The etch step (*O)3Si(CH3) + H2O(g) → (*O)3Si(OH) + CH4(g) (H2O replacing CH3) on a-SiO2 with Si-CH3 species at an areal density of 4.1 nm⁻² (reacting Si initially has nearest neighbors O at 1.61, 1.64 and 1.66 Å and C at 1.84 Å and loses its bond to the one at 1.84 Å, 1.45 nm² cell) was studied in HSE06-D3(BJ)//r2SCAN+rVV10 with a ωB97M-V cluster correction (remark: r2SCAN+rVV10 missed its lab check on barriers; may include the release of crowding strain; one patch of a glass that a learned potential made; one site of one small amorphous model), where its activation barrier (from the adsorbed state) equals 2.33 eV, its transition-state energy (relative to the separated reactants) equals 1.95 eV and its reverse barrier (from the adsorbed products) equals 3.27 eV.